Calculated properties

ZrP2 (Pnma), (010) surface, 7.0 Å film by optB88-vdW (remark: doubtful: it includes the strain energy of another functional's geometry) -> surface energy 1.60 J/m^2